We ran r2SCAN+rVV10 on Na<sub>6</sub>Sn<sub>2</sub>Se<sub>7</sub> [C2/c] and found that its electrons per atom (filled shells, Sn 5s) is 1.2, its band centre from the valence band top (filled shells, Sn 5s) is -7.64 eV, its electrons per atom (filled shells, Sn 5p) is 2.1, its electrons per atom (filled shells, Se 4p) is 4.9 and its band centre from the valence band top (filled shells, Se 4p) is -1.38 eV.

We ran r2SCAN+U on Rb<sub>2</sub>YNp<sub>3</sub>O<sub>12</sub> [P-1] and found that its electrons per atom (filled shells, Np 5f) is 3.5, its band centre from the valence band top (filled shells, Np 5f) is -1.59 eV, its electrons per atom (filled shells, O 2p) is 4.5 and its band centre from the valence band top (filled shells, O 2p) is -2.14 eV.

We ran r2SCAN+rVV10 on C<sub>10</sub>H<sub>8</sub>N<sub>2</sub>Se [P-1] and found that its electrons per atom (filled shells, Se 4p) is 3.9 and its band centre from the valence band top (filled shells, Se 4p) is -2.52 eV.

When Rb<sub>2</sub>ReBr<sub>4</sub>F<sub>2</sub> [C2/m] is calculated with r2SCAN+rVV10, the electrons per atom (filled shells, F 2p) is 5.6 and the band centre from the valence band top (filled shells, F 2p) is -4.61 eV.

When Sr<sub>3</sub>Pb<sub>3</sub>SnS<sub>8</sub> [R-3m] is calculated with r2SCAN+rVV10, the electrons per atom (filled shells, S 3p) is 5.0 and the band centre from the valence band top (filled shells, S 3p) is -2.10 eV.

We ran r2SCAN+U on NiIrO<sub>4</sub> [Cmmm] and found that its electrons per atom (filled shells, Ni 3d) is 8.1, its band centre from the Fermi level (filled shells, Ni 3d) is -3.42 eV, its electrons per atom (filled shells, Ir 5d) is 6.2, its band centre from the Fermi level (filled shells, Ir 5d) is -4.89 eV, its electrons per atom (filled shells, O 2p) is 4.9 and its band centre from the Fermi level (filled shells, O 2p) is -4.25 eV.

When K2Fe2O(BO3)2 [P321] is calculated with r2SCAN+U, the electrons per atom (filled shells, K 3p) is 6.0, the band centre from the valence band top (filled shells, K 3p) is -11.61 eV, the electrons per atom (filled shells, Fe 3d) is 5.7, the band centre from the valence band top (filled shells, Fe 3d) is -4.89 eV, the electrons per atom (filled shells, B 2p) is 1.0 and the band centre from the valence band top (filled shells, B 2p) is -4.28 eV.

We ran r2SCAN on BaBi6O4(AsO4)4 [P-1] and found that its electrons per atom (filled shells, Ba 5p) is 5.9, its band centre from the valence band top (filled shells, Ba 5p) is -9.99 eV, its electrons per atom (filled shells, Bi 6s) is 1.8, its band centre from the valence band top (filled shells, Bi 6s) is -7.78 eV, its electrons per atom (filled shells, Bi 6p) is 1.3 and its band centre from the valence band top (filled shells, Bi 6p) is -3.34 eV.

We ran r2SCAN+rVV10 on C<sub>16</sub>H<sub>28</sub>N<sub>6</sub>O<sub>18</sub>P<sub>4</sub>Zn<sub>2</sub> [P-1] and found that its electrons per atom (filled shells, C 2p) is 2.7, its band centre from the valence band top (filled shells, C 2p) is -5.36 eV, its electrons per atom (filled shells, P 3p) is 1.3, its band centre from the valence band top (filled shells, P 3p) is -5.30 eV, its electrons per atom (filled shells, O 2p) is 5.0 and its band centre from the valence band top (filled shells, O 2p) is -3.01 eV.

We ran r2SCAN on Zr<sub>3</sub>CoNiPtAl<sub>3</sub> [P-6] and found that its electrons per atom (filled shells, Zr 4d) is 3.1, its band centre from the Fermi level (filled shells, Zr 4d) is -2.43 eV, its electrons per atom (filled shells, Co 3d) is 7.9, its band centre from the Fermi level (filled shells, Co 3d) is -1.99 eV, its electrons per atom (filled shells, Ni 3d) is 8.9 and its band centre from the Fermi level (filled shells, Ni 3d) is -2.29 eV.

We ran r2SCAN+U on Zn<sub>2</sub>Fe<sub>7</sub>O<sub>12</sub> [I4<sub>1</sub>/amd] and found that its electrons per atom (filled shells, Zn 3d) is 9.9, its band centre from the valence band top (filled shells, Zn 3d) is -6.04 eV, its electrons per atom (filled shells, Fe 3d) is 5.7, its band centre from the valence band top (filled shells, Fe 3d) is -6.66 eV, its electrons per atom (filled shells, O 2p) is 5.2 and its band centre from the valence band top (filled shells, O 2p) is -4.44 eV.

When TaFeCoPt [Pmmm] is calculated with r2SCAN, the electrons per atom (filled shells, Pt 5d) is 8.9 and the band centre from the Fermi level (filled shells, Pt 5d) is -4.81 eV.

When MnCu6Zn2 [C2/m] is calculated with r2SCAN, the electrons per atom (filled shells, Mn 3d) is 5.7, the band centre from the Fermi level (filled shells, Mn 3d) is -3.23 eV, the electrons per atom (filled shells, Cu 3d) is 9.8, the band centre from the Fermi level (filled shells, Cu 3d) is -3.24 eV, the electrons per atom (filled shells, Zn 3d) is 10 and the band centre from the Fermi level (filled shells, Zn 3d) is -7.70 eV.

When Sc<sub>3</sub>Ir<sub>2</sub>Cu [P4/mmm] is calculated with r2SCAN, the electrons per atom (filled shells, Sc 3d) is 1.9, the band centre from the Fermi level (filled shells, Sc 3d) is -2.62 eV, the electrons per atom (filled shells, Ir 5d) is 8.1, the band centre from the Fermi level (filled shells, Ir 5d) is -3.04 eV, the electrons per atom (filled shells, Cu 3d) is 9.7 and the band centre from the Fermi level (filled shells, Cu 3d) is -3.27 eV.

We ran r2SCAN on MgZr<sub>2</sub>TiC [P4/mmm] and found that its electrons per atom (filled shells, Zr 4d) is 3.2, its band centre from the Fermi level (filled shells, Zr 4d) is -1.82 eV, its electrons per atom (filled shells, Ti 3d) is 2.8, its band centre from the Fermi level (filled shells, Ti 3d) is -1.57 eV, its electrons per atom (filled shells, C 2p) is 3.4 and its band centre from the Fermi level (filled shells, C 2p) is -3.32 eV.

We ran r2SCAN on Hf<sub>3</sub>FePd<sub>12</sub> [P4/mmm] and found that its electrons per atom (filled shells, Hf 5d) is 2.7, its band centre from the Fermi level (filled shells, Hf 5d) is -3.45 eV, its electrons per atom (filled shells, Fe 3d) is 6.3, its band centre from the Fermi level (filled shells, Fe 3d) is -4.27 eV, its electrons per atom (filled shells, Pd 4d) is 9.3 and its band centre from the Fermi level (filled shells, Pd 4d) is -3.30 eV.

When ordered Mg<sub>0.5</sub>Zn<sub>1.5</sub>IrGe [P3m1] is calculated with r2SCAN, the electrons per atom (filled shells, Ir 5d) is 8.4, the band centre from the Fermi level (filled shells, Ir 5d) is -3.20 eV, the electrons per atom (filled shells, Zn 3d) is 10, the band centre from the Fermi level (filled shells, Zn 3d) is -7.44 eV, the electrons per atom (filled shells, Ge 4s) is 1.6 and the band centre from the Fermi level (filled shells, Ge 4s) is -9.55 eV.

When CaY<sub>2</sub>Pd<sub>9</sub> [P4/mmm] is calculated with r2SCAN, the electrons per atom (filled shells, Y 4d) is 2.0, the band centre from the Fermi level (filled shells, Y 4d) is -2.78 eV, the electrons per atom (filled shells, Pd 4d) is 9.4 and the band centre from the Fermi level (filled shells, Pd 4d) is -2.42 eV.

When Ba4Al3Si5 [P-6m2] is calculated with r2SCAN, the electrons per atom (filled shells, Ba 5p) is 6.0, the band centre from the Fermi level (filled shells, Ba 5p) is -13.71 eV, the electrons per atom (filled shells, Al 3p) is 2.5, the band centre from the Fermi level (filled shells, Al 3p) is -3.07 eV, the electrons per atom (filled shells, Si 3p) is 3.4 and the band centre from the Fermi level (filled shells, Si 3p) is -2.84 eV.

When La<sub>2</sub>Au<sub>3</sub>Al [Fmmm] is calculated with r2SCAN, the electrons per atom (filled shells, La 5d) is 2.2, the band centre from the Fermi level (filled shells, La 5d) is -2.56 eV, the electrons per atom (filled shells, La 4f) is 0.2, the band centre from the Fermi level (filled shells, La 4f) is -1.99 eV, the electrons per atom (filled shells, Au 5d) is 9.6 and the band centre from the Fermi level (filled shells, Au 5d) is -4.89 eV.

When BaMnF<sub>4</sub> [I4/mcm] is calculated with r2SCAN+U, the electrons per atom (filled shells, Ba 5p) is 5.9, the band centre from the valence band top (filled shells, Ba 5p) is -10.89 eV, the electrons per atom (filled shells, Mn 3d) is 5.1, the band centre from the valence band top (filled shells, Mn 3d) is -2.50 eV, the electrons per atom (filled shells, F 2p) is 5.8 and the band centre from the valence band top (filled shells, F 2p) is -3.97 eV.

When Hf<sub>2</sub>TiNi<sub>3</sub>PdAs<sub>4</sub> [Pm] is calculated with r2SCAN, the electrons per atom (filled shells, Hf 5d) is 3.2, the band centre from the Fermi level (filled shells, Hf 5d) is -3.31 eV, the electrons per atom (filled shells, Ti 3d) is 3.0, the band centre from the Fermi level (filled shells, Ti 3d) is -2.39 eV, the electrons per atom (filled shells, Ni 3d) is 8.9 and the band centre from the Fermi level (filled shells, Ni 3d) is -2.25 eV.

When C<sub>4</sub>H<sub>4</sub>N<sub>4</sub>O<sub>8</sub> [P-1] is calculated with r2SCAN+rVV10, the electrons per atom (filled shells, N 2p) is 2.1 and the band centre from the valence band top (filled shells, N 2p) is -7.11 eV.

We ran r2SCAN+rVV10 on La<sub>3</sub>SbAsO [P2<sub>1</sub>/m] and found that its electrons per atom (filled shells, La 5d) is 1.8, its band centre from the Fermi level (filled shells, La 5d) is -2.98 eV, its electrons per atom (filled shells, La 4f) is 0.2, its band centre from the Fermi level (filled shells, La 4f) is -2.81 eV, its electrons per atom (filled shells, Sb 5s) is 1.5 and its band centre from the Fermi level (filled shells, Sb 5s) is -9.09 eV.

We ran r2SCAN on MnFeAs<sub>4</sub> [P2/m] and found that its electrons per atom (filled shells, Mn 3d) is 5.6, its band centre from the Fermi level (filled shells, Mn 3d) is -3.06 eV, its electrons per atom (filled shells, Fe 3d) is 6.9, its band centre from the Fermi level (filled shells, Fe 3d) is -2.02 eV, its electrons per atom (filled shells, As 4s) is 1.7 and its band centre from the Fermi level (filled shells, As 4s) is -11.24 eV.

When Ba<sub>4</sub>GdMn<sub>3</sub>O<sub>12</sub> [R-3m] is calculated with r2SCAN+U, the electrons per atom (filled shells, Mn 3d) is 4.8, the band centre from the Fermi level (filled shells, Mn 3d) is -3.51 eV, the electrons per atom (filled shells, O 2p) is 5.0 and the band centre from the Fermi level (filled shells, O 2p) is -1.97 eV.

When La<sub>3</sub>GeSb [Cmcm] is calculated with r2SCAN+rVV10, the electrons per atom (filled shells, Ge 4p) is 2.9, the band centre from the Fermi level (filled shells, Ge 4p) is -1.65 eV, the electrons per atom (filled shells, Sb 5s) is 1.5, the band centre from the Fermi level (filled shells, Sb 5s) is -9.22 eV, the electrons per atom (filled shells, Sb 5p) is 3.7 and the band centre from the Fermi level (filled shells, Sb 5p) is -2.48 eV.

We ran r2SCAN+rVV10 on LaThN<sub>2</sub>I [P2<sub>1</sub>/m] and found that its electrons per atom (filled shells, La 5d) is 1.6, its band centre from the valence band top (filled shells, La 5d) is -2.14 eV, its electrons per atom (filled shells, La 4f) is 0.2, its band centre from the valence band top (filled shells, La 4f) is -1.16 eV, its electrons per atom (filled shells, Th 6d) is 2.0 and its band centre from the valence band top (filled shells, Th 6d) is -2.55 eV.

We ran r2SCAN+U on NiIr<sub>2</sub>O<sub>6</sub> [P321] and found that its electrons per atom (filled shells, Ni 3d) is 8.1, its band centre from the Fermi level (filled shells, Ni 3d) is -3.57 eV, its electrons per atom (filled shells, Ir 5d) is 6.5, its band centre from the Fermi level (filled shells, Ir 5d) is -4.18 eV, its electrons per atom (filled shells, O 2p) is 4.9 and its band centre from the Fermi level (filled shells, O 2p) is -4.66 eV.

When CsRbK<sub>2</sub>OCl<sub>2</sub> [I4mm] is calculated with r2SCAN+rVV10, the electrons per atom (filled shells, O 2p) is 5.4, the band centre from the valence band top (filled shells, O 2p) is -0.47 eV, the electrons per atom (filled shells, Cl 3p) is 5.8 and the band centre from the valence band top (filled shells, Cl 3p) is -4.16 eV.

We ran r2SCAN on Mg<sub>5</sub>Ga<sub>2</sub>Sn<sub>2</sub> [Cmce] and found that its electrons per atom (filled shells, Ga 4s) is 1.5, its band centre from the Fermi level (filled shells, Ga 4s) is -6.41 eV, its electrons per atom (filled shells, Ga 4p) is 3.3, its band centre from the Fermi level (filled shells, Ga 4p) is -2.62 eV, its electrons per atom (filled shells, Sn 5s) is 1.8 and its band centre from the Fermi level (filled shells, Sn 5s) is -7.05 eV.

When Pt<sub>12</sub>Al<sub>3</sub>Sb [P4/mmm] is calculated with r2SCAN, the electrons per atom (filled shells, Sb 5p) is 3.0 and the band centre from the Fermi level (filled shells, Sb 5p) is -6.03 eV.